First-principles data

Cu substituting for Ni at the (111) twin boundary in MnP-type NiSi, one solute atom per 1.14 nm² by GGA-PBEsol (remark: not checked against measurements) → solute segregation energy to the energetically preferred site from a substitutional site in bulk NiSi (negative if bound) -0.52 eV